Calculated properties

WC run on InSc2Se in #166 finished: electronic density of states near the Fermi level (within about 0.2 eV) = 0.572 states/eV per atom, avg. Fermi velocity v_F = 3.731 10⁵ m/s
DFT-PBEsol run on PdV2 in #129 finished: cell volume per atom = 13.5 Å^3/atom
DFT-r2SCAN run on CrAu2O2 in #164 finished: spin polarization around the Fermi energy = 85.66 %, maximum spin magnetic moment on a single atom = 2.414 μB
DFT-PBEsol run on AgAuSe4 in #13 finished: bulk modulus K = 42 GPa
DFT-r2SCAN run on Sr2Mn3As2O2 in I-4m2 finished: cell volume per atom = 17.7 Å^3/atom
B1WC run on PtBaF in #166 finished: computed band gap E_g = 1.09 eV
DFT-PBEsol run on AlZr2Ag in #123 finished: Debye temperature (elastic) = 334.7 K
DFT-r2SCAN run on GaAl2InSb4 in #82 finished: E_form = -0.25 eV atom⁻¹
MACE-MPA-0 (machine-learned potential) run on Ta3N2S in #194 finished: E_form = -1.01 eV atom⁻¹
PET-MAD-S 1.6 (machine-learned potential) run on MoPAs in #12 (remark: without LO-TO splitting) finished: highest optical phonon frequency at Γ = 349 cm-1
SevenNet-0 (machine-learned potential) run on PtCaH4 in #71 (remark: doubtful: it relaxed to a cell whose proportions differ from the given one's by over 8%) finished: E_form = -0.51 eV atom⁻¹
SevenNet-0 (machine-learned potential) run on Zn2Hg2CdS5 in #160 finished: E_form = -0.47 eV atom⁻¹
BEEF-vdW run on LiTiPdAl in F-43m finished: E_form = -0.53 eV atom⁻¹
DFT-HSE06 run on Cs2SrMnI5Br in I4mm finished: max. Γ phonon freq. (computed cell) = 156.8 cm-1, maximum spin magnetic moment on a single atom = 4.650 μB
DFT-PBEsol run on AgCd3Ta6 in #38 finished: E_form = 0.15 eV atom⁻¹
DFT-r2SCAN run on Rh3Pd3Zn3InGa2 in Cmm2, at 2 GPa (remark: without LO-TO splitting) finished: highest optical phonon frequency at Γ = 240 cm-1